First-principles data

Crystal & Case & Method & Remark & EA (Arrhenius) for volatile product desorption at 400 °C [eV] & Common logarithm of k_des in s⁻¹ for the volatile product at 400 °C \\
\hline
wurtzite-structure (B4) CoO(0001) with 5.7 bridging OH per nm², standing in for the native oxide of cobalt & reaction O-H* + MoO2Cl2 → O-MoO2Cl* + HCl at a full inhibitor layer of acetic acid (bound by AcOH + OH* → C2H3O2* + H2O; 5.7 per nm²), less one molecule per cell,, surface cell area 1.40 nm², p = 10 Pa & transition-state theory on rev-vdW-DF2//r2SCAN+rVV10 & not checked against measurements; this method nearly closes the oxide's gap; with estimated vibrations & 0.39 & 12.1 \\